DFT results

With PBE, we obtain for BaAlGe (P-6m2) a density of states within about 0.4 eV of the Fermi level of 0.526 states/eV per atom.

Calculations on Ca6Cu3Al19Sn2 (P2) (dopants far apart) with r²SCAN yield a density of states within about 0.4 eV of the Fermi level of 0.250 states/eV per atom.

With PBE, we obtain for Co9Cu5 (P3m1) a density of states within about 0.4 eV of the Fermi level of 0.867 states/eV per atom, a spin polarisation near the Fermi level of -54.74 % and a largest spin moment on one atom of 1.651 μB.

With PBE, we obtain for a neutral Si(V) center in cubic trivanadium silicide (supercell of 32 atoms) a density of states within about 0.4 eV of the Fermi level of 0.986 states/eV per atom.

Calculations on ZnFe15 (Pm-3m) with PBEsol yield a density of states within about 0.4 eV of the Fermi level of 0.974 states/eV per atom, a spin polarisation near the Fermi level of 19.41 % and a largest spin moment on one atom of 2.185 μB.

With PBE, we obtain for LaNiSi (I4_1md) a density of states within about 0.4 eV of the Fermi level of 0.800 states/eV per atom.

With PBEsol, we obtain for W substituting for Hf in HfZrSi2 (Pmc21) (25% W) a density of states within about 0.4 eV of the Fermi level of 0.381 states/eV per atom.

With LDA, we obtain for W3MoS4Te4 (Pm) (remark: doubtful) a density of states within about 0.4 eV of the Fermi level of 0.291 states/eV per atom.

With PBE, we obtain for a neutral Vac(C) center (next to 3 Hf and 3 Ti) in Ti3Hf2C2N3 (R3m) (supercell of 40 atoms) a density of states within about 0.4 eV of the Fermi level of 0.346 states/eV per atom.

Calculations on a neutral Vac(Ti) center (next to 6 Al, 4 Ga and 2 Ti) in TiGaAl (I4_1md) (supercell of 24 atoms) with PBE yield a density of states within about 0.4 eV of the Fermi level of 0.424 states/eV per atom.

With MS2, we obtain for TaWS4 (Cm) a density of states within about 0.4 eV of the Fermi level of 0.313 states/eV per atom.

With PBEsol, we obtain for a Mg(Cu) center (next to 3 Ag and 8 Al) in CoAgCu2Al6 (P3m1) (on 1 of 6 sublattice sites) a density of states within about 0.4 eV of the Fermi level of 0.260 states/eV per atom.